{"compound": "rock-salt BaSe", "space_group": "Fm-3m", "method": "AM05", "static dielectric constant ε0": 14.3, "measured": "static permittivity = 10.7"}